| compound | space group | theory | result | expt. |
|---|---|---|---|---|
| VRe2O8 | #164 | r²SCAN+rVV10 | energy of formation -1.94 eV per atom | - |
| vacancy-ordered double perovskite Cs2PtI6 | - | HSE06 under pressure (with r²SCAN+rVV10's cells and pressures) | HSE06 gap's slope with the logarithm of the volume 3.03 eV; least direct HSE06 gap's slope with the logarithm of the volume 2.93 eV | - |
| CaPt2Al | #166 | r²SCAN | net moment 0.00 μB per atom | - |
| CaHgO2 | #166 | r²SCAN+rVV10 | energy above competing phases -90 meV/atom | - |
| CsI | #63 | HSE06 | calculated band gap 4.72 eV | CsI (B2 (CsCl-type), Pm-3m): band gap 6.3 eV |
| Y8Ge3I8 | #166 | r²SCAN+rVV10 | volume 33.4 Å³ per atom | - |
| ordered Hg0.5Zn0.5F2 | #65 | HSE06 | energy of formation -1.96 eV per atom | - |
| CsFeF4 | #63 | PBE | energy of formation -2.44 eV per atom | - |